Calculated properties

Calculations on ZnCd2S3 [Cmc21] with DFT (PBE) yield an E_form of -0.69 eV per atom. With DFT (PBEsol), we obtain for PbSnO3 [R3c] an E_form of -1.47 eV per atom. Calculations on orthorhombic NiIrGe2 [Pmn2_1] with DFT (PBE) (remark: doubtful: it includes the strain energy of another functional's geometry) yield an E_form of -0.33 eV per atom. With PET-OMat-S (machine-learned potential), we obtain for hexagonal TaTe2 [P6_3/mmc] (remark: doubtful: it includes the strain energy of another functional's geometry) an E_form of -0.32 eV per atom. Calculations on monoclinic Bi2Sb2STe2Se3 [Pm] with r2SCAN+D4 (remark: doubtful: it includes the strain energy of another functional's geometry) yield an E_form of -0.28 eV per atom. With LAK, we obtain for tetragonal PbSnSi2Ge4 [I-4] an E_form of 0.12 eV per atom. With DFT (PBE), we obtain for tetragonal Ni2B [I4/mcm] (remark: doubtful: it includes the strain energy of another functional's geometry) an E_form of -0.27 eV per atom. Experimentally, it has a formation enthalpy of -63.8 kJ/mol (tetragonal, 298 K). With PET-OMat-S (machine-learned potential), we obtain for tetragonal CrW2HfN2 [P4mm] an E_form of -0.60 eV per atom. Calculations on monoclinic Sb4P3Cl3 [Pm] with vdW-DF-cx (remark: doubtful: it includes the strain energy of another functional's geometry) yield an E_form of -0.21 eV per atom. With PET-OMat-S (machine-learned potential), we obtain for orthorhombic NbTiSi4 [F222] an E_form of -0.55 eV per atom. With SevenNet-l3i5 (machine-learned potential), we obtain for Bi2O2Te [I4/mmm] an E_form of -0.91 eV per atom. With r2SCAN+rVV10, we obtain for a two-dimensional structure of orthorhombic MoWO6 [Pmn2_1] (thickness 1 layer) an E_form of -2.12 eV per atom. With DFT (PBE), we obtain for monoclinic Al2GaInO6 [Cm] an E_form of -2.31 eV per atom. Calculations on BiSbTe3 [C2/m] with PET-OMat-S+D3(BJ) (machine-learned potential) yield an E_form of -0.18 eV per atom. With revPBE, we obtain for tetragonal Fe2BaPAs [I4mm] (remark: doubtful: it includes the strain energy of another functional's geometry) an E_form of -0.59 eV per atom. Calculations on TiPdSi2 [Pmc21] with r2SCAN meta-GGA yield an E_form of -0.48 eV per atom. With DFT (PBEsol), we obtain for orthorhombic GaInAsN [I2_12_12_1] an E_form of -0.14 eV per atom. With LAK, we obtain for orthorhombic NiCoWFe [Cmme] (remark: doubtful: it includes the strain energy of another functional's geometry) an E_form of 0.29 eV per atom. With DFT-LDA, we obtain for trigonal ZnCdSrAs2 [P3m1] (remark: doubtful: it includes the strain energy of another functional's geometry) an E_form of -0.61 eV per atom. With PET-MAD-S 1.6 (machine-learned potential), we obtain for GaSb an E_form of -0.24 eV per atom. In experiments on it, the formation enthalpy is -41.8 kJ/mol (298 K). Calculations on MgZnSnO4 [Imma] with AM05 yield an E_form of -1.91 eV per atom. With SevenNet-0 (machine-learned potential), we obtain for monoclinic InScN2 [Cm] an E_form of -0.83 eV per atom. Calculations on orthorhombic Ge3Si2C [Imm2] with DFT-LDA yield an E_form of 0.19 eV per atom. With AM05, we obtain for L11 CuPt [R-3m] (remark: doubtful: it includes the strain energy of another functional's geometry) an E_form of -0.13 eV per atom. With PET-MAD-S 1.6 (machine-learned potential), we obtain for a two-dimensional structure of trigonal SnSTe [P3m1] (thickness 1 layer) (remark: doubtful: it includes the strain energy of another functional's geometry) an E_form of -0.22 eV per atom. With DFT (PBE), we obtain for orthorhombic Nb2AsP [Imm2] (remark: doubtful: it includes the strain energy of another functional's geometry) an E_form of -0.82 eV per atom. With DFT (PBEsol), we obtain for a sheet of Al4InGaSe6 an E_form of -0.62 eV per atom. Calculations on K2La2ZrSn3O12 [I4mm] with SevenNet-0 (machine-learned potential) yield an E_form of -2.41 eV per atom. Calculations on rhombohedral Bi2LiKO6 [R32] with DFT (PBE) (remark: doubtful: it includes the strain energy of another functional's geometry) yield an E_form of -1.07 eV per atom. Calculations on MnP-type CrP with DFT (PBEsol) (remark: doubtful: it includes the strain energy of another functional's geometry) yield an E_form of -0.62 eV per atom. Experimentally, CrP (Pnma) has a formation enthalpy of -106.7 kJ/mol (298 K, relative to red phosphorus). Calculations on monoclinic AlIn5N2Sb4 [Pm] with PET-OMAD-S (machine-learned potential) yield an E_form of 0.10 eV per atom. With MACE-MPA-0 (machine-learned potential), we obtain for monoclinic Pt3PdGe2Si2 [Pm] an E_form of -0.57 eV per atom.